First-principles data

formula  symmetry  case  method  highest single-atom vibrational wavenumber with all other atoms frozen [cm⁻¹]  second-highest vibrational wavenumber from the single-atom partial Hessian (all other atoms frozen) [cm⁻¹]  Einstein wavenumber along the softest principal axis (all other atoms fixed) [cm⁻¹]
beta-gallium sesquioxide  C2/m  carbon incorporated on the oxygen sublattice adjacent to carbon incorporated on the oxygen sublattice, charge -1, at a 3-fold site of O, Ci but nearly C2h symmetry, atom: one of the defect's two C, with 1 C and 3 Ga as neighbours  r2SCAN meta-GGA  858  729  619